According to HSE06, trigonal ordered Cd₀.₁₂₅Hg₀.₃₇₅Zn₀.₅Se (P3m1) (lattice fixed to that of CdHg₃Zn₄S₈) has a calculated minimum direct energy gap of 0.944 eV.

According to SevenNet-l3i5 (machine-learned potential), tetragonal Fe₃Pt₂Ni₅ intermetallic (P4/mmm) has a bulk elastic modulus of 197 GPa.